Computed values

| compound | space group | functional | result |
|---|---|---|---|
| Al1 Au8 In2 | No. 12 | r2SCAN | mean Bader charge (Au) -0.48 e; mean Bader charge (In) 0.87 e; mean Bader charge (Al) 2.11 e |
| CsTlCu2I4 | I222 | r2SCAN+rVV10 | mean Bader charge (Cs) 0.80 e; mean Bader charge (Tl) 0.62 e; mean Bader charge (Cu) 0.31 e; mean Bader charge (I) -0.51 e |
| Ca2MgPd4Si3 | P-4m2 | r2SCAN | mean Bader charge (Ca) 1.43 e; mean Bader charge (Mg) 1.54 e; mean Bader charge (Pd) -1.17 e; mean Bader charge (Si) 0.10 e |
| La4Ni13C4 | Cmmm | r2SCAN | mean Bader charge (La) 1.43 e; mean Bader charge (Ni) -0.14 e; mean Bader charge (C) -0.98 e |
| K3NaCd2F9 | P-3m1 | r2SCAN | mean Bader charge (K) 0.91 e; mean Bader charge (Na) 0.90 e; mean Bader charge (Cd) 1.57 e; mean Bader charge (F) -0.75 e |
| Al1 Y2 Zn1 | No. 225 | r2SCAN | mean Bader charge (Y) 1.41 e; mean Bader charge (Zn) -1.17 e; mean Bader charge (Al) -1.65 e |
| NaPbI3 | R3c | r2SCAN+rVV10 | mean Bader charge (Na) 0.86 e; mean Bader charge (Pb) 1.03 e; mean Bader charge (I) -0.63 e |
| Ac1 Bi3 Mg3 | No. 148 | r2SCAN+rVV10 | mean Bader charge (Ac) 1.74 e; mean Bader charge (Mg) 1.51 e; mean Bader charge (Bi) -2.09 e |